DFT results

formula & space group & case & theory & remark & ΔE$_{sub}$ [eV] \\
\hline
monoclinic ordered Hg$_{0.5}$Zn$_{0.5}$S$_{0.75}$Se$_{0.25}$ & Cm & Br substituting for Se (Br$_{Se}$), 1 in 4 & r²SCAN+rVV10 & doubtful: it includes the strain energy of another functional's geometry & 0.63 \\
PtCu3 & Pm-3m & Al substituting for Cu, 1 in 24 & HSE & - & -2.20 \\
PtV$_2$Te$_6$ & - & Sb substituting for Te (Sb$_{Te}$) (next to 1 Pt and 2 V) in a sheet, 1 in 18 & HSE & - & 0.93 \\
tetragonal Zr$_3$Pd$_2$Zn & P4mm & In substituting for Pd (In$_{Pd}$) (13-fold site), 1 in 8 & GGA-PBEsol & - & 1.40 \\